In the lab, Mn (I-43m) shows a Young's modulus of 191 GPa (293 K, annealed). In the lab, Mn (α, I-43m) shows a shear modulus of 79.5 GPa. Mn in Im-3m, cubic was studied in PBE (remark: not the ground state), where its density of states within about 0.2 eV of the Fermi level equals 2.045 states/eV per atom, its mean Fermi velocity equals 2.579 10⁵ m/s, its spin polarisation near the Fermi level equals 56.48 %, its shear modulus (Hill average) equals 56.88 GPa, its Young's modulus (Hill average) equals 158.3 GPa and its elastic constant C11 equals 259.2 GPa.
Within MS2, 3C-SiC ((001) biaxial strain, ε_∥ = +2%, ε_⊥ = 0) is found to have an energy relative to the unstrained cell of 12.95 meV/atom and a mean in-plane stress, positive in tension of 10.21 GPa.
Fe2Co3Ag3 in P4mm (+1.5% uniaxial strain along [001], other dimensions held) was studied in PBEsol, where its density of states within about 0.2 eV of the Fermi level equals 0.794 states/eV per atom and its largest spin moment on one atom equals 2.843 μB.
alpha-Ga2O3 in R-3c, rhombohedral (biaxially strained by -2% in the (0001) plane) was studied in PET-OMat-S (machine-learned potential), where its lowest optical phonon at the zone centre (negative if imaginary) equals 141.1 cm⁻¹.